Calculated properties

crystal & symmetry & functional & E$_f$ [eV/atom] & experiment \\
\hline
NaAuGe2Cl6 & Pa-3 & r2SCAN meta-GGA & -1.1 & - \\
GeSe & P63mc & HSE06 hybrid DFT & -0.2 & GeSe (Pnma): formation enthalpy = -50.3 kJ/mol (298.15 K) \\
Li$_2$In$_4$AlAs$_3$Se$_4$ & I$\bar{4}$m2 & r2SCAN+rVV10 & -0.8 & - \\
TiPdPb & F$\bar{4}$3m & r2SCAN meta-GGA & -0.4 & - \\
CaCu2SnGeTe4 & Cm & r2SCAN+rVV10 & -0.5 & - \\
Ta$_2$Nb$_2$C$_3$S$_2$ & P$\bar{3}$m1 & r2SCAN+D4 & -0.9 & - \\
Li$_3$Ca$_2$N$_2$ & R$\bar{3}$m & r2SCAN meta-GGA & -0.6 & - \\
CsTlTi$_4$V$_6$O$_{24}$ & R$\bar{3}$ & r2SCAN+U & -2.6 & - \\
TiMnCo$_4$Zn$_2$ & P4/mmm & DFT (PBEsol) & -0.2 & - \\
In$_2$S$_3$ & Fddd & r2SCAN meta-GGA & -0.7 & In2S3 (I41/amd): formation enthalpy = -356 kJ/mol, or -0.738 eV/atom \\
IrTeSe & Pnma & r2SCAN meta-GGA & -0.4 & - \\
Ca3IrO6 & R-3 & r2SCAN meta-GGA & -2.4 & - \\
MgAl$_4$Te$_7$ & C2 & HSEsol & -0.6 & - \\
Y$_8$Cu$_7$MgO$_{20}$ & P1 & r2SCAN+U & -2.7 & - \\
Ca$_4$HoO(BO$_3$)$_3$ & Cm & r2SCAN meta-GGA & -3.2 & - \\
NiO$_2$ & Pnma & r2SCAN+U+rVV10 & -0.6 & - \\
YHf$_2$N$_3$ & I4/mmm & r2SCAN meta-GGA & -1.9 & - \\
Heusler Rh2MnSn & Fm-3m & r2SCAN meta-GGA & -0.6 & - \\
TlBaNbO4 & P212121 & r2SCAN meta-GGA & -2.6 & - \\
MgNiP$_2$O$_7$ & P1 & r2SCAN+U & -2.5 & - \\
hollandite-type KIr$_4$O$_8$ & I4/m & DFT (PBEsol) & -0.9 & - \\
MgTi$_2$O$_5$ & C2/c & r2SCAN meta-GGA & -3.3 & MgTi2O5 (Cmcm): formation enthalpy = -2509.3 kJ/mol, or -3.251 eV/atom (298 K, solution calorimetry) \\
Cs$_6$TlGaSb$_4$ & P2$_1$/m & r2SCAN meta-GGA & -0.5 & - \\
CsAlTiO$_4$ & F$\bar{4}$3m & r2SCAN meta-GGA & -3.0 & - \\
LaAl$_3$SiC$_4$ & Cm & HSEsol & -0.3 & - \\
Sr3Ti2TaO9 & P-3c1 & r2SCAN meta-GGA & -3.4 & - \\
Na5InP6O18 & P1 & r2SCAN+rVV10 & -2.3 & - \\
InGa3O6 & R-3 & r2SCAN meta-GGA & -2.0 & - \\
LiFe$_3$Te$_4$ & P$\bar{4}$3m & r2SCAN meta-GGA & -0.2 & - \\
Nd$_3$Au$_3$As$_4$ & I$\bar{4}$3d & r2SCAN meta-GGA & -1.0 & - \\
Li$_3$CaHf$_{12}$N$_{16}$ & Im$\bar{3}$m & r2SCAN meta-GGA & -1.8 & - \\
BaCaCdSb$_2$ & Cmc2$_1$ & r2SCAN+rVV10 & -1.1 & - \\